{"formula": "Cr2TaNbC4", "sg": "R-3m, No. 166", "xc": "r²SCAN", "total magnetic moment per atom [μB per atom]": 0.57}
{"formula": "Mg4VO5", "sg": "I4/m, No. 87", "xc": "r2SCAN+D3(BJ)-ATM", "remark": "not the ground state", "total magnetic moment per atom [μB per atom]": 0.30}
{"formula": "LaRu2Sb2", "case": "(101) surface slab, roughly 8 angstroms thick, using the ordered phase's crystallographic axes, outermost antimony atoms replaced by arsenic", "xc": "HSE06", "total magnetic moment per atom [μB per atom]": 0.21}
{"formula": "Fe2Pt5Ni3", "sg": "C2/m, No. 12", "xc": "PBEsol", "total magnetic moment per atom [μB per atom]": 0.97}
{"formula": "Mn3Fe4", "sg": "R3m, No. 160", "xc": "r²SCAN", "remark": "not the ground state; doubtful", "total magnetic moment per atom [μB per atom]": 3.21}
{"formula": "Pd2Ni", "sg": "I4/mmm, No. 139", "case": "(001) surface plane, 16.3 Å thick film", "xc": "HSE06", "remark": "doubtful: the cells may be in different spin or electronic states, so their differences needn't come from the stated change", "total magnetic moment per atom [μB per atom]": 0.59}
{"formula": "Ru2CoAl3", "sg": "P4/mmm, No. 123", "case": "(101) surface plane, 8.4 Å thick film", "xc": "HISS", "total magnetic moment per atom [μB per atom]": 0.34}
{"formula": "NaNpCO5", "sg": "Pmn2_1, No. 31", "case": "(100) surface plane, 4.9 Å thick film", "xc": "LDA+U", "total magnetic moment per atom [μB per atom]": 0.25}
{"formula": "Al2MnWO8", "sg": "Cmmm, No. 65", "case": "(010) surface plane, 9.7 Å thick film", "xc": "r2SCAN+rVV10", "total magnetic moment per atom [μB per atom]": 0.25}
{"formula": "KFeCl3", "sg": "C2/m, No. 12", "xc": "M06-SX", "total magnetic moment per atom [μB per atom]": 0.80}
{"formula": "FePd2Zn", "case": "(110) surface slab, around 8 angstroms thick, outermost zinc swapped out for gallium", "xc": "vdW-DF-cx", "total magnetic moment per atom [μB per atom]": 0.83}
{"formula": "AuCoF6", "sg": "P-1, No. 2", "case": "freestanding sheet, 3-layer", "xc": "HSE12", "total magnetic moment per atom [μB per atom]": 0.42}